crystal  case  functional  remark  ¹⁷O C_Q [MHz]
low-density a-InGaZnO₄ (ρ = 5.24 g/cm³)  O atom (bonded to 1 In, 1 Ga and 1 Zn; 3.84 Å from the defect) at interstitial H (charge -1; as H on metal; nearest metals In at 1.8 Å, Zn at 2.0 Å, Zn at 2.4 Å, Zn at 2.5 Å and In at 3.2 Å)  LAK on r²SCAN geometries  such values missed their lab check; a learned potential made the glass; usually not the lowest form at this charge  4.46